r2SCAN gives Bi on Ge's site next to C on Ge's site in diamond-cubic Ge (space group Fd-3m) (at the measured lattice, charge +1, C3v symmetry) a mean distance from C to 3 Ge neighbours (for the defect's C, 64-site cell, one k-point) of 2.083 Å and a net spin moment of 0 μB.